Simulation summary

Compound	Symmetry	System	Functional	Remark	Result
BiPd	P6₃/mmc, #194	-	r²SCAN + Boltzmann transport with electron-phonon scattering	this method missed its lab check on Hall coefficients for a constant mean free path	ordinary low-field Hall coefficient RH for B ∥ a at 295 K (negative for electrons) -1.21 ×10⁻¹⁰ m³/C; low-field ordinary Hall coefficient RH at 295 K for B ∥ c -1.83 ×10⁻¹⁰ m³/C; direction-averaged ordinary low-field Hall coefficient RH at 295 K (negative for electrons) -1.42 ×10⁻¹⁰ m³/C; Hall mobility μH limited by electron-phonon scattering (T = 295 K, from orientationally averaged quantities) 13 cm2/V·s
tungsten carbide	P-6m2, #187	W diffusion via vacancies, diffusion of the material's own atoms	optB86b-vdW on r²SCAN geometries	not checked against measurements; activation energies built on it missed their lab check	migration energy for three-dimensional diffusion 3.96 eV